{"formula": "LaBiO4", "sg": "Cmc21", "xc": "QSGW", "calculated VBM–CBM gap [eV]": 3.7}
{"formula": "NaTlGa2Te4", "sg": "P4/mcc", "xc": "r2SCAN meta-GGA", "D_calc [g cm⁻³]": 5.97, "energy relative to competing phases [meV per atom]": 4, "cohesive energy per atom [eV atom⁻¹]": 2.83}
{"formula": "Be2SiO4", "sg": "R-3", "case": "temperature: 300", "xc": "DFT (PBEsol)", "PBEsol phonon thermal conductivity in the c direction at 300 K from the Boltzmann transport equation [W/m-K]": 75.83}
{"formula": "HfTiCoIrSb2", "sg": "R3m, rhombohedral", "case": "temperature: 300", "xc": "Boltzmann equation in PET-MAD, on a structure that the potential relaxed and DFT didn't", "Tr(κ_L)/3 at 300 K (BTE, ML interatomic potential) [W/m-K]": 8.39, "lattice thermal conductivity (LTC) along the highest-LTC direction, MLFF-based BTE, 300 K [W/m-K]": 9.70, "LTC in the most thermally resistive direction at 300 K from the phonon Boltzmann equation with MLIP force constants [W/m-K]": 5.79, "κ_L,max/κ_L,min at 300 K (MLIP, BTE)": 1.68, "κ_L,avg (300 K, isotopically pure, BTE, MLIP) [W/m-K]": 8.46, "mean relative phonon linewidth at 300 K (BTE, machine-learning potential) [%]": 0.49}
{"formula": "In5Ta5O4(CN2)F20", "sg": "Cm", "xc": "HSE06 hybrid DFT", "enthalpy of formation [eV atom⁻¹]": -2.6}
{"formula": "TiWN2", "sg": "P4/mmm, tetragonal", "xc": "r2SCAN meta-GGA", "mean imaginary relative permittivity ε″ due to interband transitions in the 800–2500 nm range": 36.8, "mean absorption cross section per unit volume of a small sphere in water at wavelengths from 700 to 1350 nm [μm² per μm³]": 1.0, "mean absorption cross section per unit volume of a small sphere in water at wavelengths from 400 to 700 nm [μm² per μm³]": 22.0}
{"formula": "Zr7N6H2", "sg": "R-3m, rhombohedral", "xc": "r²SCAN with the coupling to phonons", "γ (r2SCAN) [mJ/(mol K²)]": 7.47}
{"formula": "LiVRuSi", "sg": "F-43m, cubic", "case": "temperature: 300", "xc": "HSE06 hybrid DFT", "BTE-calculated κ_latt in the direction of easiest heat flow at 300 K (DFT-HSE06) [W/m-K]": 35.38, "isotopically pure mean κ_L at 300 K (HSE06, BTE) [W/m-K]": 39.65, "four-phonon scattering rate normalized to the total rate for heat-carrying phonons at 300 K (BTE at the HSE06 level) [%]": 2.7, "κ-weighted median phonon MFP (HSE06, BTE, 300 K) [nm]": 72.6, "a-axis lattice thermal conductivity at 300 K (BTE, HSE06) [W/m-K]": 35.38, "lattice thermal conductivity along the b axis at 300 K from the Boltzmann transport equation with HSE06 [W/m-K]": 35.38}
{"formula": "PON (phosphoryl nitride)", "sg": "P4_1, tetragonal", "xc": "r²SCAN, quasi-harmonic to first order", "mean linear thermal expansion coefficient at 300 K from r2SCAN [10⁻⁶/K]": 5.8, "average linear thermal expansion coefficient from 300 to 1000 K calculated with r2SCAN [10⁻⁶/K]": 7.7, "mode-averaged Grüneisen parameter at 300 K calculated with the r²SCAN functional": 0.40, "constant-volume thermal pressure coefficient at 300 K from the r2SCAN functional [MPa/K]": 0.74}
{"formula": "Cd2GeSiP4", "sg": "I-4, tetragonal", "case": "start: r²SCAN", "xc": "GW (G₀W₀@r²SCAN)", "calculated VBM–CBM gap [eV]": 2.2}
{"formula": "GaTaN2", "sg": "R3m, rhombohedral", "xc": "HSE06 hybrid DFT", "mean atomic volume [Å³/atom]": 11}
{"formula": "LiPN2", "sg": "I-42d", "case": "temperature: 300, grain: 20", "xc": "r2SCAN meta-GGA", "c-axis lattice thermal conductivity at 300 K from the Boltzmann transport equation with r2SCAN [W/m-K]": 50.75}
{"formula": "Mo7Si", "sg": "Pm-3, cubic", "xc": "r2SCAN meta-GGA", "enthalpy of formation [eV atom⁻¹]": 0.0}
{"formula": "KSrNi2H6", "sg": "Fm-3m", "case": "(110) surface", "xc": "r2SCAN meta-GGA", "surface formation energy [J/m2]": 0.6}
{"formula": "YCoNiSi2", "sg": "I-4m2, tetragonal", "xc": "DFT (PBEsol)", "enthalpy of formation [eV atom⁻¹]": -0.9}
{"formula": "TiTaC2", "sg": "R-3m", "case": "spin-orbit: if heavy", "xc": "Ziman's formula (on r²SCAN's electron-phonon coupling, with PBEsol's spin-orbit correction)", "temperature coefficient of the phonon-limited resistivity at 300 K [% per K]": 0.459}
{"formula": "Cu3Hg2Ga3Sn4Te16", "sg": "P-4, tetragonal", "xc": "HSE06 hybrid DFT", "net spin moment [μB/atom]": 0.0}
{"formula": "RhBi2", "sg": "P-1", "xc": "optB86b-vdW", "D_calc [g cm⁻³]": 11.31, "energy relative to competing phases [meV per atom]": -56, "total density of states (TDOS) at E_F [per eV per atom]": 0.24, "experiment": "RhBi2 (α, P21/c): density = 11.86 g/cm³ (pycnometric)"}
{"formula": "MgCdTe2", "sg": "R3m", "xc": "r²SCAN+rVV10", "enthalpy of formation [eV atom⁻¹]": -0.8}
{"formula": "Pd3Pt2In3", "sg": "Cmmm", "xc": "r2SCAN meta-GGA", "current spin polarization P (majority minus minority) [%]": 0.00, "minimum plasma frequency over all directions [eV]": 4.24, "plasma frequency maximized over polarization directions [eV]": 5.01, "bulk resistivity times mean free path, ρ_0λ [10⁻¹⁶ Ω m²]": 16.6, "resistivity–mean free path product along the most favorable axis [10⁻¹⁶ Ω m²]": 14.3, "highest ρλ among the transport axes [10⁻¹⁶ Ω m²]": 18.1}
{"formula": "(11-26)-oriented MgSn(BO3)2 surface", "sg": "R-3, rhombohedral", "xc": "r2SCAN meta-GGA", "surface formation energy [J/m2]": 1.3}
{"formula": "CuTcO4", "sg": "I-4, tetragonal", "xc": "r²SCAN+U", "modulus of elasticity in shear [GPa]": 3, "E-modulus [GPa]": 6}
{"formula": "Zr3Ni3Sb4", "sg": "I-43d", "xc": "r2SCAN meta-GGA", "remark": "without LO-TO splitting", "top zone-centre optical mode [cm-1]": 273}
{"formula": "TlAl3Te5", "sg": "P2_13, cubic", "xc": "r2SCAN meta-GGA", "largest eigenvalue of κ_lat (r2SCAN, phonon BTE, T = 300 K) [W/m-K]": 0.52}
{"formula": "NaAuGa2Te4", "sg": "P1, triclinic", "xc": "r²SCAN+rVV10", "mean atomic volume [Å³/atom]": 31}
{"formula": "Cs2InSb2", "sg": "Cmcm", "xc": "HSE06 hybrid DFT", "calculated lowest direct bandgap [eV]": 1.06, "calculated electronic band gap E_g with SOC included [eV]": 1.05}
{"formula": "MoOF3 (molybdenum oxide trifluoride)", "sg": "Cm, monoclinic", "xc": "r²SCAN+U+rVV10", "mean atomic volume [Å³/atom]": 12}
{"formula": "NbMoC2", "sg": "P6_3/mmc, hexagonal", "xc": "r2SCAN meta-GGA", "enthalpy of formation [eV atom⁻¹]": -0.3}
{"formula": "Tm3Pt4", "sg": "R-3, rhombohedral", "xc": "linear response in r²SCAN", "electron-phonon mass enhancement parameter λ at the r2SCAN level": 0.28}
{"formula": "(001)-oriented Nd3GeS2 surface", "sg": "Immm, orthorhombic", "xc": "r2SCAN meta-GGA", "surface formation energy [J/m2]": 0.9}
{"formula": "Ti2Nb5B", "sg": "Cmcm, orthorhombic", "xc": "DFT (PBEsol)", "D_calc [g cm⁻³]": 7.60, "energy relative to competing phases [meV per atom]": 40, "total density of states (TDOS) at E_F [per eV per atom]": 1.34}
{"formula": "La5PdSe4", "sg": "I4/mmm, tetragonal", "xc": "r²SCAN+rVV10", "D_calc [g cm⁻³]": 6.58, "energy relative to competing phases [meV per atom]": 37, "cohesive energy per atom [eV atom⁻¹]": 5.57, "total density of states (TDOS) at E_F [per eV per atom]": 0.69}